First-principles data

Al1 Ga5 P1 Sb5 (space group #156) | PET-OMat-S (machine-learned potential) | shear modulus (Hill average): 28.26 GPa | Young's modulus (Hill average): 70.73 GPa | elastic constant C11: 87.22 GPa | elastic constant C12: 31.49 GPa | elastic constant C13: 21.76 GPa | elastic constant C33: 102.1 GPa
MgCdSi2As4 (space group I-4), -2.4% uniaxial strain along [110] | DFT (r2SCAN) | static dielectric constant: 12.0
Ac1 Ag2 B1 S3 Se1 (space group #1) | SevenNet-0 (machine-learned potential) | bulk modulus: 55 GPa
Ba1 Sn2 Sr1 Te4 (space group #10) | DFT-PBEsol | transverse speed of sound in a polycrystal: 1.928 km/s | elastic Debye temperature: 194.7 K